First-principles data

Crystal  System  Functional  Effective coordination number of chlorine  Average bond length of Cl [Å]
monoclinic (P21/c) ZrO2 with Al on 6.25% of the cation sites and Cl on 3.12% of the anion sites  stress-free, one quasi-random Zr30Al2O62Cl2 cell  r2SCAN+rVV10  2.8  2.405